DFT results

- gaseous Pt(CO)2(SMe2)⁺, doublet, cation of: dicarbonyl(dimethyl sulfide)platinum: ωB97X-D3(BJ) Pt Hirshfeld charge 0.23 e, lowest sum of C and O Hirshfeld charges within one carbonyl ligand 0.15 e, most positive carbonyl ligand charge (Hirshfeld) 0.17 e, Hirshfeld charge on the dimethyl sulfide ligand 0.45 e, Hirshfeld N_α − N_β for the Pt atom 0.61, Hirshfeld spin population per carbonyl ligand 0.08
- gaseous Pt(CO)4⁺, doublet, cation of: tetracarbonylplatinum: ωB97X-D3(BJ) Pt Hirshfeld charge 0.36 e, net Hirshfeld charge of each carbonyl (CO) ligand 0.16 e, Hirshfeld N_α − N_β for the Pt atom 0.49, Hirshfeld spin population per carbonyl ligand 0.13
- gaseous PtF4⁺, quartet, cation of: platinum tetrafluoride: ωB97X-D3(BJ) Pt Hirshfeld charge 1.15 e, net charge on each F atom from Hirshfeld population analysis -0.04 e, Hirshfeld N_α − N_β for the Pt atom 1.58, Hirshfeld spin population ρ_spin of each F 0.35
- gaseous Pt(CO)2⁺, doublet, cation of: dicarbonylplatinum: ωB97X-D3(BJ) Pt Hirshfeld charge 0.52 e, net Hirshfeld charge of each carbonyl (CO) ligand 0.24 e, Hirshfeld N_α − N_β for the Pt atom 0.93, Hirshfeld spin population per carbonyl ligand 0.04
- gaseous PtCl(CO)2⁻, singlet, anion of: dicarbonylchloroplatinum: ωB97X-D3(BJ) Pt Hirshfeld charge 0.04 e, Cl Hirshfeld charge -0.56 e, net Hirshfeld charge of each carbonyl (CO) ligand -0.24 e
- gaseous PtOF⁻, triplet, anion of: fluorooxoplatinum: ωB97X-D3(BJ) Pt Hirshfeld charge -0.10 e, O Hirshfeld charge -0.46 e, F Hirshfeld charge -0.44 e, Hirshfeld N_α − N_β for the Pt atom 1.09, Hirshfeld N_α − N_β for the O atom 0.81, Hirshfeld N_α − N_β for the F atom 0.10
- gaseous Pt(PF3)2, name: bis(trifluorophosphine)platinum: ωB97X-D3(BJ) Pt Hirshfeld charge -0.09 e, Hirshfeld charge on each trifluorophosphine ligand 0.05 e
- gaseous PtBr(CO)⁺, singlet, cation of: bromo(carbonyl)platinum: ωB97X-D3(BJ) Pt Hirshfeld charge 0.64 e, Br Hirshfeld charge 0.10 e, total Hirshfeld charge of the carbon monoxide ligand 0.26 e
- gaseous PtCl3, name: platinum trichloride: ωB97X-D3(BJ) Pt Hirshfeld charge 0.46 e, lowest Cl Hirshfeld atomic charge -0.16 e, maximum Hirshfeld atomic charge q_max(Cl) -0.14 e, Hirshfeld N_α − N_β for the Pt atom 0.59, minimum Cl atomic spin population (Hirshfeld) -0.01, highest Hirshfeld-partitioned spin population at a single Cl center 0.21
- gaseous PtMe, name: methylplatinum: ωB97X-D3(BJ) Pt Hirshfeld charge 0.13 e, sum of Hirshfeld atomic charges over the CH3 ligand -0.13 e, Hirshfeld N_α − N_β for the Pt atom 0.94, methyl Hirshfeld spin population 0.06
- gaseous PtOF2, name: difluorooxoplatinum: ωB97X-D3(BJ) Pt Hirshfeld charge 0.71 e, O Hirshfeld charge -0.11 e, net charge on each F atom from Hirshfeld population analysis -0.30 e, Hirshfeld N_α − N_β for the Pt atom 0.86, Hirshfeld N_α − N_β for the O atom 0.99, Hirshfeld spin population ρ_spin of each F 0.07
- gaseous PtOCl2, name: dichlorooxoplatinum: ωB97X-D3(BJ) (remark: a ground state's spin is unsure) Pt Hirshfeld charge 0.56 e, O Hirshfeld charge -0.12 e, net charge on each Cl atom from Hirshfeld population analysis -0.22 e, Hirshfeld N_α − N_β for the Pt atom 0.82, Hirshfeld N_α − N_β for the O atom 0.98, Hirshfeld spin population ρ_spin of each Cl 0.10
- gaseous Pt(acac)⁻, triplet, anion of: (acetylacetonato)platinum: ωB97X-D3(BJ) Pt Hirshfeld charge -0.40 e, Hirshfeld charge on the 2,4-pentanedionato ligand -0.60 e, Hirshfeld N_α − N_β for the Pt atom 1.81, Hirshfeld spin population on the acetylacetonato ligand 0.19
- gaseous PtF⁺, triplet, cation of: platinum monofluoride: ωB97X-D3(BJ) (remark: a ground state's spin is unsure) Pt Hirshfeld charge 1.08 e, F Hirshfeld charge -0.08 e, Hirshfeld N_α − N_β for the Pt atom 1.64, Hirshfeld N_α − N_β for the F atom 0.36